When Sc3Te4 (space group Cmmm) is calculated with Eliashberg theory (on r2SCAN's linear response, with PBEsol's spin-orbit correction), the Sommerfeld constant from r2SCAN with any spin-orbit coupling correction included is 7.06 mJ/(mol K²), the r2SCAN superconducting critical temperature from the anisotropic Eliashberg equations with any spin–orbit coupling (SOC) correction applied is 0.2 K, the electron-phonon coupling constant λ is 0.22, the Tc from the isotropic Eliashberg equations using r2SCAN with any SOC correction applied is 0.0 K, the product λ⟨ω²⟩ of EPC constant and mean square phonon frequency in r2SCAN, with any SOC correction is 75 meV² and the ωln is 16.1 meV.
When the (010) surface of neodymium niobate (space group C2/c) is calculated with DFT-r2SCAN (remark: 4f levels left out), the ionization energy is 7.4 eV.
We ran DFT-r2SCAN on the (011) surface of V5AlC2 (space group Immm) and found that its work function φ is 3.9 eV.
We ran r2SCANh on Mg3ZnSe4 (space group P-43m) and found that its high-frequency dielectric constant ε∞ is 4.57, its frequency of the lowest-lying optic mode at the zone centre is 80 cm-1 and its highest zone-centre phonon wavenumber with the longitudinal-optical (LO) correction is 342 cm-1.
When the (10-10) surface of Hf2GaC (space group P6_3/mmc) is calculated with DFT-r2SCAN, the work function φ is 3.8 eV.
We ran r2SCAN+rVV10 on Al8BC5 (space group Cm) and found that its net spin moment is 0.0 Bohr magnetons per atom.
We ran DFT-PBEsol on YCuSi (space group P63/mmc) and found that its net spin moment is 0.0 Bohr magnetons per atom.
When Sc2SnSb (space group R-3m) is calculated with DFT-r2SCAN, the volumetric mass density is 5.38 g/cc, the E_compound − E_competing phases is 123 meV/atom and the total density of states (TDOS) at EF is 0.45 per eV per atom.